Task: estimate the hybrid DFT (HSE06) result for the (11-20) facet of AlFeMnMoV (R3m) (film 4.1 angstroms in thickness).
Answer: work function 4.64 eV

Q: What does HSE12 give for the (11-20) facet of BiTi4N2S (P-6m2) (film 8.0 angstroms in thickness)?
A: The work function is 3.81 eV.

Q: What does DFT (LDA) give for the (100) surface of CsCo2P2 (I4/mmm) (3.6 Å film)?
A: The work function is 4.05 eV.

Task: estimate the hybrid DFT (HSE06) result for the (100) facet of AuWTa (P4/nmm) (film 6.6 angstroms in thickness).
Answer: work function 4.12 eV

Task: estimate the DFT (r2SCAN) result for the (110) facet of AlZnMg3 (C2/m) (film 8.3 angstroms in thickness).
Answer: work function 3.55 eV

Task: estimate the rev-vdW-DF2 result for the (010) facet of Bi3SeS3 (P21/m) (film 3.8 angstroms in thickness).
Answer: work function 4.68 eV

Q: What does hybrid DFT (HSE06) give for the (100) surface of HfZr5N5 (C2/m) (4.8 Å film)?
A: The work function is 2.88 eV.

Task: estimate the GAM result for the (010) facet of Sn3HgSbP (P21/m) (film 7.9 angstroms in thickness).
Answer: work function 4.10 eV

Q: What does DFT (r2SCAN) give for the (10-10) facet of GaZr2 (P63/mmc) (film 12.5 angstroms in thickness)?
A: The work function is 3.71 eV.

Task: estimate the DFT (LDA) result for the (001) facet of Rh4MgSe8 (F-43m) (film 10.4 angstroms in thickness).
Answer: work function 5.62 eV

Task: estimate the DFT (PBEsol) result for the (101) surface of Mg4Y5Zn (P4/mmm) (10.8 Å film).
Answer: work function 3.18 eV

Q: What does optPBE-vdW give for the (100) facet of SnNi2Pu2 (P4/mbm) (film 7.0 angstroms in thickness) (remark: not the ground state)?
A: The work function is 3.20 eV.

Q: What does DFT (LDA) give for the (101) surface of NbRh (P4/mmm) (6.8 Å film)?
A: The work function is 4.93 eV.

Q: What does DFT (r2SCAN) give for a (110)-oriented slab of In2Pd3Sb (thickness ≈ 12 Å, indices referred to the ordered cell, Tl substituted for the outermost In)?
A: The work function is 4.35 eV.

Task: estimate the SOGGA result for the (010) facet of TaTi5N6 (C2/m) (film 13.5 angstroms in thickness).
Answer: work function 3.16 eV

Q: What does DFT (PBEsol) give for a (10-10)-oriented slab of Al5V (approximately 13 Å in thickness, {11-20}-oriented in the parent hexagonal frame, gallium in place of the outermost aluminum)?
A: The work function is 4.06 eV.

Task: estimate the DFT (r2SCAN) result for a (110)-oriented slab of RhFe2Zr3 (around 9 Å thick, {110} surface in the parent cubic setting) (remark: doubtful).
Answer: work function 4.06 eV

Task: estimate the hybrid DFT (HSE06) result for the (100) facet of Al4CuNiRu2 (I4mm) (film 6.0 angstroms in thickness).
Answer: work function 4.74 eV

Task: estimate the WC result for the (100) facet of CuNiY (Pmma) (film 10.0 angstroms in thickness).
Answer: work function 3.29 eV

Task: estimate the PBEsol+SOC result for a (010)-oriented slab of CuY2Te (ca. 11 Å thick, in the ordered crystal's own setting).
Answer: work function 3.85 eV

Task: estimate the DFT (PBEsol) result for the (10-10) facet of Ga3NiRh2Zr3 (P-62m) (film 6.2 angstroms in thickness).
Answer: work function 3.88 eV

Q: What does TM give for the (010) surface of Sc3PTe (P21/m) (7.8 Å film)?
A: The work function is 3.50 eV.

Task: estimate the DFT (r2SCAN) result for the (110) facet of PtRh4Mg5 (P4/mmm) (film 8.7 angstroms in thickness).
Answer: work function 4.31 eV

Q: What does HSE12 give for the (110) surface of RhPdZnGa (P4mm) (8.6 Å film)?
A: The work function is 4.77 eV.

Task: estimate the hybrid DFT (HSE06) result for the (001) facet of Y4LaP5 (Immm) (film 10.0 angstroms in thickness).
Answer: work function 3.76 eV

Task: estimate the hybrid DFT (HSE06) result for the (010) surface of Hf2TiMoN2 (Amm2) (3.7 Å film).
Answer: work function 3.68 eV

Q: What does DFT (PBEsol) give for a (110)-oriented slab of PtNb4Ta5 (around 9 Å thick, {110} surface in the parent cubic setting)?
A: The work function is 4.69 eV.

Task: estimate the hybrid DFT (HSE06) result for the (10-10) facet of Al2Pt3Sc (P63/mmc) (film 3.7 angstroms in thickness).
Answer: work function 4.47 eV

Q: What does hybrid DFT (HSE06) give for the (11-20) facet of ordered HfAs0.5P0.5 (R3m) (film 9.1 angstroms in thickness)?
A: The work function is 4.01 eV.

Task: estimate the DFT (LDA) result for a (10-10)-oriented slab of SnTi6Sb2 (ca. 12 Å thick, in the ordered crystal's own setting).
Answer: work function 3.68 eV

Task: estimate the DFT (r2SCAN) result for the (11-20) surface of Ta2WMoC4 (P3m1) (5.9 Å film).
Answer: work function 4.26 eV

Q: What does DFT (LDA) give for the (110) facet of Ag2Au3Ba3 (Cmcm) (film 8.8 angstroms in thickness)?
A: The work function is 1.76 eV.